At the r2SCAN+rVV10 level, orthorhombic Er2Tl3In3 (Pmmm) shows a mean atomic volume of 24.5 A^3/atom.
According to r2SCAN meta-GGA, rhombohedral Tl2Hf5N3 (R-3m) has a net magnetization of 0.00 μB per atom.